DFT results

- intermetallic V2PtGa (space group P4/mmm, tetragonal): r²SCAN bandwidth of hyperbolic dispersion 0.00 eV, average interband contribution to Im(ε) in the 800–2500 nm range 27
- C10H22Br2N4O2 (space group P-1, triclinic): r2SCAN+rVV10 effective hole mass along a direction tilted 27° from the normal to the b–c plane 11 m_e, hole effective mass at 11° from [10−1] 24 m_e, effective mass of holes at 11° to the ac-plane normal 40 m_e